Simulation summary

compound & space group & case & functional & remark & result & lab value \\
\hline
SrAg$_{4}$Sb$_{2}$ & R$\bar{3}$m, no. 166 & +2% uniaxial strain along [11-20] & hybrid DFT (HSE06) & - & computed band gap 0.0 eV & - \\
Be & P6$_{3}$/mmc, no. 194 & - & PET-OMAD-S (machine-learned potential) & - & elastic constant C44 147.9 GPa; Poisson's ratio (Hill average) 0.092; longitudinal speed of sound in a polycrystal 12.47 km/s; transverse speed of sound in a polycrystal 8.359 km/s; elastic Debye temperature 1370 K & C44 162.5 GPa (hcp, single crystal), Poisson's ratio 0.08, longitudinal speed of sound 12720 m/s (hcp, 293 K), transverse speed of sound 8880 m/s (293 K), Debye temperature 1440 K (hcp, low-temperature value) \\
KLaTi$_{2}$O$_{6}$ & C2/m, no. 12 & - & DFT (PBEsol) & - & hole mass (harmonic mean over directions) 1.424 m_e; shear modulus (Hill average) 39.84 GPa; Young's modulus (Hill average) 105.8 GPa; Poisson's ratio (Hill average) 0.327; longitudinal speed of sound in a polycrystal 6.484 km/s & - \\
YBiS$_{2}$Se & P2/m, no. 10 & - & HSE06+D3(BJ) & - & computed band gap 1.8 eV & - \\
Au$_{5}$Ge & C2/m, no. 12 & - & hybrid DFT (HSE06) & doubtful: it relaxed to a cell whose proportions differ from the given one's by over 8% & computed band gap 0.0 eV & - \\
MoGaAs & P4/nmm, no. 129 & - & hybrid DFT (HSE06) & doubtful: it includes the strain energy of another functional's geometry & energy of formation -0.3 eV/atom & - \\
EuLa$_{2}$Ga$_{3}$ & P4/mmm, no. 123 & - & hybrid DFT (HSE06) & - & net moment 1.2 μB/atom & - \\
CaLaGa4 & Imm2 & - & HISS & - & lowest optical phonon at the zone centre (negative if imaginary) 60.86 cm⁻¹ & - \\